| Crystal | Space group | Functional | Shear modulus [GPa] | Young's modulus [GPa] | experimental value |
|---|---|---|---|---|---|
| PdTeSe | P3m1 | r2SCAN+rVV10 | 25 | 66 | - |
| ottemannite Sn₂S₃ | Pnma | r2SCAN+rVV10 | 19 | 48 | - |
| BaMgCdSe₃ | Cmcm | r2SCAN+rVV10 | 20 | 52 | - |
| ThB₄ | P4/mbm | DFT-r2SCAN | 187 | 431 | Young's modulus = 148 GPa (ThB4 type) |
| CaNi₃Al₂ | Cmmm | DFT-r2SCAN | 60 | 154 | - |
| Pd₃Sb₂P | Cmc2₁ | DFT-r2SCAN | 35 | 96 | - |
| Hf₅Ir₃ | P6₃/mcm | DFT-r2SCAN | 38 | 105 | - |
| Cu₂MnTe₂ | F-43m | DFT-r2SCAN | 22 | 60 | - |
| GaRuO₄ | I4₁md | DFT-r2SCAN | 94 | 247 | - |
| Rb₂Ir₃O₈ | C2/m | DFT-r2SCAN | 27 | 72 | - |
| Ca₄ZnO₅ | I4 | r2SCAN+rVV10 | 72 | 180 | - |
| MgZr₄N₅ | I4/m | DFT-r2SCAN | 168 | 410 | - |
| SrAgTeF | P4/nmm | r2SCAN+rVV10 | 25 | 64 | - |
| InSi2Bi | I-42d | r2SCAN+rVV10 | 30 | 76 | - |
| CrFe₂B₄ | Immm | DFT-r2SCAN | 191 | 456 | - |
| Mn₂Pd₅Au₅ | C2/m | r2SCAN+rVV10 | 53 | 144 | - |
| VRuP₂ | Pmc2₁ | DFT-r2SCAN | 113 | 280 | - |
| Bi₂Mn₁₃Al₄Si₂O₂₈ | C2/m | r2SCAN+U | 54 | 144 | - |
| YTi₇Nb₈C₁₆ | P-1 | DFT-PBEsol | 201 | 486 | - |
| Cd₂Ir₂O₇ | Fd-3m | DFT-PBEsol | 87 | 227 | - |
| YGaN₂ | Pna2₁ | DFT-r2SCAN | 46 | 126 | - |
| MgMnGeO₄ | P4₁22 | r2SCAN+U | 69 | 182 | - |
| Sc₃InO₆ | R-3 | r2SCAN+rVV10 | 75 | 199 | - |
| AgTe₂ | Pa-3 | r2SCAN+rVV10 | 17 | 47 | - |